DFT results

1. BaIn2Te4 (Cccm, #66): HSE computed min. direct gap 1.83 eV, computed band-gap energy (incl. SOC) 1.39 eV
2. C6O3N6 (P6_3/m, #176): HSE computed min. direct gap 5.37 eV